Na2PbBr4 (C2/m)
functional: HSE06
computed bandgap: 3.76 eV